Computed values

individual Mn atom on a free-standing 1H-WSe2 monolayer in which O occupies one Se site of the upper Se plane (transition state for permeation through the layer) was studied in r2SCAN+rVV10, where its r_min(Mn–Se) equals 2.48 Å and its ΔE_def(sheet) equals 3.63 eV.